First-principles data

crystal & symmetry & system & functional & remark & result \\
\hline
zircon (ZrSiO$_4$) & - & v$_{\mathrm{O}}$–Y$_{\mathrm{Zr}}$ pair, most stable geometry for each charge state & hybrid DFT (HSE06) & not checked against measurements & relaxation volume ΔV$_{rel}$ of the -1 charge state, Fermi energy at the valence band edge 4.4 Å3; charge-state -1 relaxation volume, Fermi level pinned to the conduction band edge 0.0 Å3; change in formation energy per unit tensile biaxial strain in the (001) plane for charge state -1 with the Fermi level at the valence band maximum -82 meV/%; dE_f/dε for uniaxial stress ∥ [100] (ε > 0 in tension, q = -1, E$_F$ = E$_{VBM}$, min. over orientations) -52 meV/%; maximum strain derivative of the defect formation energy over orientations, uniaxial tension along [100], charge state -1, Fermi level at the VBM -26 meV/% \\
hexagonal ZrB$_2$ (zirconium boride) & P6/mmm & Mn$_{\mathrm{i}}$ defect & PBEsol on r2SCAN geometries & not checked against measurements; may not be converged with the cell's size; it pushes an atom of B off its site & Mn defect formation energy (reference: elemental bulk Mn) 8.13 eV \\
amorphous multicomponent oxide with In, Ga and Zn cations in a mole ratio of 2:3:1 & - & O atom (bonded to 2 In and 1 Zn; 2.57 Å from the defect) at interstitial H (charge -1; as H on metal; nearest metals Ga at 1.7 Å, Zn at 1.8 Å, Ga at 2.7 Å, Ga at 3.1 Å and In at 3.2 Å) & DFT (r2SCAN) & such values missed their lab check; a learned potential made the glass; usually not the lowest form at this charge; the sign means little, as η is near 1 & NQCC C_Q for ¹⁷O 2.61 MHz; electric field gradient asymmetry parameter 0.96 \\
a 3-atom Pd cluster on α-cristobalite SiO2(101) with 2.4 OSiMe3 and 2.4 OH per nm² & - & unreacted with the surface & rev-vdW-DF2 & the same calculation in r2SCAN+rVV10 missed its lab check; may include a change of the surface itself; an atom lies within the surface; rests on an intact structure that is metastable against reacting with the surface; the flat form isn't level & heaped or upright form energy, taken relative to the flat-lying form 0.30 eV \\
the reaction Ru(dmpd)2* → Ru(CH3C(CH)CHC(CH2)CH3)(dmpd)* + H* on Ru(0001) & - & dmpd: 2,4-dimethylpentadienyl & r2SCAN+rVV10//rev-vdW-DF2 & the same calculation in rev-vdW-DF2 missed its lab check & E$_a$ from the adsorbed reactant 0.25 eV; energy of the activated complex relative to the reactant in the gas phase -1.71 eV \\
gas-phase adduct of W(CH$_3$)$_6$ with HCOOH preceding protonolysis to W(HCOO)(CH$_3$)$_5$ and CH$_4$ & - & calculated as a singlet & ωB97M-V//ωB97X-D3(BJ) & not checked against measurements & H − H(separated reactants) at 298 K -21.3 kJ/mol \\
amorphous multicomponent oxide with In, Ga and Zn cations in a mole ratio of 3:1:1 & - & In atom (bonded to 5 O; 3.00 Å from the defect) at interstitial H (charge -1; as a hydroxyl; nearest metals Zn at 2.4 Å, Zn at 2.7 Å, In at 2.7 Å, In at 2.9 Å and In at 2.9 Å) & HSE06 on r2SCAN geometries & such values missed their lab check, which had only other elements; a learned potential made the glass; metals trap two of the electrons, and in HSE06 such forms are almost never as stable as charge +1; includes a lasting rearrangement of the glass & nuclear quadrupole interaction constant C_Q(¹¹⁵In) 316 MHz \\
the aqueous half-reaction [Cu(C8H4O4)(H2O)5] + e⁻ ⇌ [Cu(C8H4O4)(H2O)2]⁻ + 3 H2O & - & ligand, in any protonation state: phthalate & LC-ωPBE-D3(BJ)/SMD//B3LYP-D4 with no outer waters and a literature proton hydration energy & the same calculation in ωB97M-V/SMD missed its lab check; the method's mean absolute error on like measurements is 0.44 V & standard electrode potential vs SHE 0.47 V \\
amorphous multicomponent oxide with In, Ga and Zn cations in a mole ratio of 3:1:2 & - & In atom (bonded to 5 O; 2.69 Å from the defect) at an O vacancy holding one H (charge +1; as H on metal; the missing O was bonded to 3 In and 1 Ga; nearest metals Ga at 1.9 Å, In at 2.2 Å, In at 2.3 Å, In at 2.7 Å and Zn at 3.0 Å) & HSE06 on r2SCAN geometries & such values missed their lab check, which had only other elements; a learned potential made the glass & nuclear quadrupole interaction constant C_Q(¹¹⁵In) 155 MHz \\
Ti(0001) (clean surface) & - & ordered monolayer of the amine C4H11N (R-NH2 → RNH2*, R = butyl), 3.85 × 10¹⁴ molecules/cm², 2 per cell & BEEF-vdW on rev-vdW-DF2 geometries & this kind of calculation missed its lab check; r2SCAN+rVV10's magnetism here may be an artefact; such changes were mostly too negative; without spin, though the layer may be magnetic & work function difference (coated minus uncoated) -2.37 eV \\
CH$_3$CH(CH$_3$)OH* → CH$_3$C(CH$_3$)OH* + H* on Ir(111) at an hfac precoverage of 1.9 nm⁻² & - & 1.61 nm² cell, hfac: hexafluoroacetylacetonate & r2SCAN+rVV10//rev-vdW-DF2 & the same calculation in rev-vdW-DF2 missed its lab check on clean surfaces' barriers; the barrier may be too low, as DFT didn't follow the whole path; any barrier to entering the layer is left out & energy of the activated complex relative to the reactant in the gas phase -0.60 eV \\
(Na, Ta) co-substituted perovskite BaTiO$_3$ (4 Na on Ba sites and 4 Ta on Ti sites per 8 formula units) & - & unstressed Cc phase, one quasi-random configuration, a ≤ b ≤ c in the pseudocubic frame & PBEsol on r2SCAN+rVV10 geometries & not checked against measurements & a-axis Born effective charge averaged over the O atoms -3.12 e; mean Born effective charge Z*$_{bb}$ of O -3.04 e; Born effective charge along c averaged over all O ions -3.04 e \\